Simulation summary

| Crystal | Space group | System | Theory | Remark | Result |
|---|---|---|---|---|---|
| Sr3CaS4 | #65 | - | r2SCAN and r2SCAN+rVV10 | - | static dielectric constant κ 11 |
| Ca2TeF2 | #139 | - | DFT-r2SCAN | - | rms vibrational amplitude of calcium along a single axis at T = 0 K 0.051 Å; rms vibrational amplitude of tellurium along a single axis at T = 0 K 0.041 Å; rms vibrational amplitude of fluorine along a single axis at T = 0 K 0.062 Å |
| Sm3WO6(BO3) | #173 | T = 300 K | DFT-r2SCAN | - | median mean free path of heat-carrying phonons 33 nm; median group velocity v_g of the heat carriers 2.6 km/s; τ_median of heat-conducting phonons 10 ps |
| HfSn2 | P6222 | - | PBEsol+SOC | - | total e–ph coupling constant 0.34; share of the total EPC constant due to the three lowest-frequency phonon branches 20 %; superconducting transition temperature 0.00 K; anisotropic T_c 0.00 K; phonon-enhanced Sommerfeld coefficient 3.9 mJ/(K² mol of formula units); sum of the spin-up and spin-down DOS at the Fermi energy 0.42 per eV per atom |
| A15 Zr3Au | #223 | - | DFT-r2SCAN | - | averaged Zr self-IFC 120 N/m; averaged Au self-IFC 96 N/m |
| Ho3CuGeS7 | #173 | - | DFT-HSE06 | - | high-frequency relative permittivity 6.70; index of refraction (n) 2.59; birefringence δ 0.025; optical reflectivity at photon energies below E_g 0.196; high-frequency polarizability α_∞ 37.8 Å³ per formula unit |
| CuInCr4S8 | #216 | - | r2SCAN and PBEsol+U | - | elastic tensor component C11 135 GPa; elastic tensor component C12 70.7 GPa; elastic tensor component C44 48.2 GPa |
| L12 PtCu3 | - | - | PBEsol+SOC | - | phonon cutoff energy 32 meV |
| Ag2PtF8 | #12 | - | DFT-r2SCAN | has imaginary modes; may be too low, without LO-TO splitting | maximum phonon wavenumber 592 cm-1 |
| huntite-type HoAl3(BO3)4 | - | - | DFT-r2SCAN | - | Kurtz–Perry effective second-harmonic generation coefficient d_KP 1.22 pm/V; largest second-harmonic generation d coefficient for all-parallel polarisations 1.77 pm/V; Miller's ratio 0.136 pm/V |
| Pd3S | #63 | - | DFT-r2SCAN | - | relative increase in electrical resistivity with temperature at 300 K 0.36 % per K; ρ(77 K) 5.4 μΩ·cm; electrical resistivity ρ at 300 K of a 8 nm wire oriented along the most favourable of the three axes 36 μΩ·cm; current-weighted MFP at 300 K 11 nm; Drude scattering time τ at 300 K 21 fs; Wiedemann–Franz electronic thermal conductivity at 300 K 24 W/m-K |
| Cu2ScAlO4 | #164 | - | DFT-r2SCAN | - | root-mean-square displacement of copper along the c axis at 298 K 0.060 Å; r.m.s. amplitude of thermal vibration of Cu transverse to the c-axis at T = 298 K 0.124 Å; root-mean-square displacement of scandium along the c axis at 298 K 0.105 Å; r.m.s. amplitude of thermal vibration of Sc transverse to the c-axis at T = 298 K 0.058 Å; root-mean-square displacement of aluminum along the c axis at 298 K 0.069 Å; r.m.s. amplitude of thermal vibration of Al transverse to the c-axis at T = 298 K 0.066 Å |
| CaTi4O9 | #85 | T = 300 K | DFT-r2SCAN | - | lattice thermal conductivity (k_L) 5.5 W/m-K; lattice thermal conductivity κ_l in the absence of isotopic disorder 5.5 W/m-K; lattice thermal conductivity κ_L for 100 nm grains 4.2 W/m-K; thermal diffusivity α (lattice only) 2.2 mm²/s; C_V per unit volume 2.50 MJ/(m³ K); anharmonic phonon linewidth as a percentage of phonon frequency (weighted by heat capacity) 1.5 |
| half-Heusler VRuSb | - | T = 300 K | DFT-r2SCAN | - | 3rd-order/2nd-order force ratio in percent for thermal displacements with classical statistics 14; Γ_4ph as a percentage of Γ_total for heat-carrying phonons 6; percentage of lattice thermal conductivity from wave-like tunnelling 0.00 |
| AlWO4 | #12 | T = 300 K | r2SCAN+U | - | phonon thermal conductivity along the a axis 25 W/m-K; LTC along the b-axis 44 W/m-K; c-axis phonon thermal conductivity k_ph 27 W/m-K |
| SrHf(BO3)2 | #148 | hole-type charge carriers | HSE06+SOC | - | peak τ-scaled power factor σS²/τ at 300 K 17 ×10¹⁰ W/(m K² s); peak τ-scaled power factor σS²/τ at 600 K 26 ×10¹⁰ W/(m K² s); peak τ-scaled power factor σS²/τ at 900 K 25 ×10¹⁰ W/(m K² s) |